Compound & Space group & Functional & Result \\
\hline
GdBiO3 & R-3 & r2SCAN & average net Bader charge per Gd atom 2.14 e; average net Bader charge per Bi atom 1.88 e; average net Bader charge per O atom -1.34 e \\
BaMg2CrN4 & Pmn21 & r2SCAN & average net Bader charge per Ba atom 1.40 e; average net Bader charge per Mg atom 1.69 e; average net Bader charge per Cr atom 1.83 e; average net Bader charge per N atom -1.66 e \\
Se5 Te1 Tl4 & I4/m & r2SCAN+rVV10 & average net Bader charge per Tl atom 0.60 e; average net Bader charge per Te atom 0.68 e; average net Bader charge per Se atom -0.61 e \\
Cr5 Ir1 Rh6 & Immm & r2SCAN & average net Bader charge per Cr atom 0.85 e; average net Bader charge per Rh atom -0.62 e; average net Bader charge per Ir atom -0.53 e \\
Br6 Rb1 Sb1 & C2/c & r2SCAN+rVV10 & average net Bader charge per Rb atom 0.88 e; average net Bader charge per Sb atom 1.83 e; average net Bader charge per Br atom -0.45 e \\
Ta2NiTe6 & C2/m & r2SCAN+rVV10 & average net Bader charge per Ni atom 0.09 e; average net Bader charge per Ta atom 1.36 e; average net Bader charge per Te atom -0.47 e \\
LiGdTe2 & R-3m & r2SCAN+rVV10 & average net Bader charge per Li atom 0.91 e; average net Bader charge per Gd atom 1.75 e; average net Bader charge per Te atom -1.33 e \\
Ga7 In1 Zn12 & R-3m & r2SCAN & average net Bader charge per Zn atom 0.01 e; average net Bader charge per In atom 0.29 e; average net Bader charge per Ga atom -0.06 e \\
Cu1 Pd1 Pt1 Zn1 & F-43m & r2SCAN & average net Bader charge per Pd atom -0.24 e; average net Bader charge per Pt atom -0.68 e; average net Bader charge per Cu atom 0.31 e; average net Bader charge per Zn atom 0.61 e \\
C₈H₁₉N₃O₂SSn₂ & P-1 & r2SCAN+rVV10 & average net Bader charge per N atom -1.00 e; average net Bader charge per H atom 0.04 e; average net Bader charge per Sn atom 2.06 e; average net Bader charge per C atom 0.10 e; average net Bader charge per O atom -1.30 e; average net Bader charge per S atom -0.12 e \\
Au5 Sb3 Sr2 & Ibam & r2SCAN+rVV10 & average net Bader charge per Sr atom 1.47 e; average net Bader charge per Au atom -0.67 e; average net Bader charge per Sb atom 0.13 e \\
Ge1 K1 Pr1 Se4 & P2₁ & r2SCAN+rVV10 & average net Bader charge per K atom 0.84 e; average net Bader charge per Pr atom 1.91 e; average net Bader charge per Ge atom 1.01 e; average net Bader charge per Se atom -0.94 e \\
Ba1 F11 Ti2 & Ima2 & r2SCAN & average net Bader charge per Ba atom 1.80 e; average net Bader charge per Ti atom 2.54 e; average net Bader charge per F atom -0.63 e \\
Ag1 Al1 Cu1 & I4mm & r2SCAN & average net Bader charge per Cu atom -0.70 e; average net Bader charge per Ag atom -0.74 e; average net Bader charge per Al atom 1.44 e \\
Ir1 Nb2 Ti1 & P4₂/mmc & r2SCAN & average net Bader charge per Ti atom 1.13 e; average net Bader charge per Nb atom 0.67 e; average net Bader charge per Ir atom -2.47 e \\
C4H8Br2N4Zn & P21/c & r2SCAN+rVV10 & average net Bader charge per Zn atom 1.14 e; average net Bader charge per C atom 0.55 e; average net Bader charge per N atom -0.85 e; average net Bader charge per H atom 0.17 e; average net Bader charge per Br atom -0.64 e \\
Ba1 Pd2 Zn1 & Pmmn & r2SCAN & average net Bader charge per Ba atom 1.25 e; average net Bader charge per Pd atom -0.71 e; average net Bader charge per Zn atom 0.17 e \\
Sr3Ti2O6 & Immm & r2SCAN+U & average net Bader charge per Sr atom 1.56 e; average net Bader charge per Ti atom 1.90 e; average net Bader charge per O atom -1.42 e \\
B4 Os4 U1 & I4₁/acd & r2SCAN & average net Bader charge per U atom 1.75 e; average net Bader charge per Os atom -0.26 e; average net Bader charge per B atom -0.17 e \\
As1 O4 Pd2 & P-1 & r2SCAN & average net Bader charge per Pd atom 1.08 e; average net Bader charge per As atom 1.79 e; average net Bader charge per O atom -0.99 e \\
Cu1 Ge3 La2 Rh2 & Amm2 & r2SCAN & average net Bader charge per La atom 1.54 e; average net Bader charge per Rh atom -0.65 e; average net Bader charge per Cu atom -0.49 e; average net Bader charge per Ge atom -0.43 e \\
Cu5 Pt2 & C2/c & r2SCAN & average net Bader charge per Pt atom -0.57 e; average net Bader charge per Cu atom 0.23 e \\
F5 Li1 Sn2 & Cc & r2SCAN & average net Bader charge per Li atom 0.92 e; average net Bader charge per Sn atom 1.59 e; average net Bader charge per F atom -0.82 e \\
Ba3Ga2Te6 & C2/c & r2SCAN+rVV10 & average net Bader charge per Ba atom 1.44 e; average net Bader charge per Ga atom 0.69 e; average net Bader charge per Te atom -0.95 e \\
RuB (ruthenium monoboride) & P6₃/mmc & r2SCAN & average net Bader charge per Ru atom 0.09 e; average net Bader charge per B atom -0.09 e \\
Al7 S10 & R32 & r2SCAN & average net Bader charge per Al atom 2.30 e; average net Bader charge per S atom -1.57 e \\
Ga3 La2 Ni2 Sn1 & Cmmm & r2SCAN & average net Bader charge per La atom 1.49 e; average net Bader charge per Ni atom -0.62 e; average net Bader charge per Ga atom -0.50 e; average net Bader charge per Sn atom -0.23 e \\
CoCl₂·2H₂O & C2/m & r2SCAN+U+rVV10 & average net Bader charge per Co atom 1.37 e; average net Bader charge per O atom -1.24 e; average net Bader charge per H atom 0.63 e; average net Bader charge per Cl atom -0.69 e \\
Sr6CaMg5 & Cmmm & r2SCAN & average net Bader charge per Sr atom 1.11 e; average net Bader charge per Ca atom 0.61 e; average net Bader charge per Mg atom -1.45 e \\
Cl1 Ga1 I2 Sn1 & Cmcm & r2SCAN+rVV10 & average net Bader charge per Ga atom 0.66 e; average net Bader charge per Sn atom 1.10 e; average net Bader charge per I atom -0.52 e; average net Bader charge per Cl atom -0.71 e \\
Al4 Cu3 La2 Pt1 & P-4m2 & r2SCAN & average net Bader charge per La atom 1.51 e; average net Bader charge per Pt atom -2.51 e; average net Bader charge per Cu atom -1.64 e; average net Bader charge per Al atom 1.11 e \\
Ca2Au3Si & Cm & r2SCAN & average net Bader charge per Ca atom 1.44 e; average net Bader charge per Au atom -1.03 e; average net Bader charge per Si atom 0.21 e \\